## triclinic C4H14MnN8O6(111) surface (space group P-1), terminated by H (out of CH3N), with O, half a plane of H, half a plane of H, half a plane of H, O, N, CH2N (out of CH3N) and CH beneath, from the bulk band edges
r2SCAN+rVV10 results
electron affinity (EA): 3.39 eV

## monoclinic TiSn9O20(11-1) surface (space group C2/m), terminated by 5 O, with TiSn4 beneath, from the bulk band edges
DFT-r2SCAN results
electron affinity (EA): 6.02 eV

## BaMg2(BO3)2 (space group P-1), (001) surface, ending in half a plane of Ba over O, from the bulk band edges
DFT-HSE06 results
electron affinity (EA): -0.54 eV

## Zn2(BO3)(OH) (space group P21), (10-1) surface, ending in OH over Zn, from the bulk band edges
DFT-HSE06 results
electron affinity (EA): 1.54 eV

## monoclinic CuCo(PO4)2(001) surface (space group P2_1/m), O-terminated, with P beneath, from the bulk band edges
DFT-r2SCAN results
remark: The electron affinity lies outside the usual range, so it may be wrong
electron affinity (EA): 9.08 eV

## tetragonal Cs3CdCl5(110) surface (space group I4/mcm), terminated by half a plane of Cs2Cl2, with CsCl2 beneath, from the bulk band edges
r2SCAN+rVV10 results
electron affinity (EA): 2.13 eV

## monoclinic Gd4Al4O11(100) surface (space group Pm), terminated by 2 O, with Gd2Al2 beneath, from the bulk band edges
DFT-r2SCAN results
electron affinity (EA): 2.42 eV

## Rb2Gd4Cu4S9 (space group C2/m), (20-1) surface, ending in S over S and Cu, from the bulk band edges
DFT-HSE06 results
electron affinity (EA): 3.95 eV

## rhombohedral ordered Sr0.5Ca0.5Te(10-14) surface (space group R-3m), SrCaTe2-terminated, with SrCaTe2 beneath, from the bulk band edges
DFT-HSE06 results
electron affinity (EA): 2.58 eV

## trigonal BaZnO2(10-10) surface (space group P3_121), O-terminated, with Ba beneath, from the bulk band edges
DFT-HSE06 results
electron affinity (EA): 1.26 eV

## monoclinic KLi2(OH)3(001) surface (space group P2_1/m), H-terminated, with O beneath, from the bulk band edges
DFT-HSE06 results
electron affinity (EA): -0.72 eV

## triclinic Sr2CoMoO6(10-1) surface (space group P-1), terminated by half a plane of Co, with SrO2 beneath, from the bulk band edges
r2SCAN+U results
electron affinity (EA): 2.71 eV

## monoclinic AsS2(21-2) surface (space group P2_1), terminated by 2 S, with half a plane of As4S6, S, AsS (out of AsS2) and AsS beneath, from the bulk band edges
r2SCAN+rVV10 results
electron affinity (EA): 4.34 eV

## cryolite-type Na3VF6(10-1) surface, F-terminated, with F beneath, from the bulk band edges
DFT-HSE06 results
electron affinity (EA): 3.08 eV

## trigonal Ba3SrNb2O9(01-11) surface (space group P-3m1), terminated by half a plane of BaO, with Ba beneath, from the bulk band edges
DFT-r2SCAN results
electron affinity (EA): 0.43 eV

## tetragonal CaSiP2(102) surface (space group P4_12_12), terminated by 2 Ca (out of Ca3Si), with Si (out of Ca3Si) and P beneath, from the bulk band edges
DFT-HSE06 results
electron affinity (EA): 3.06 eV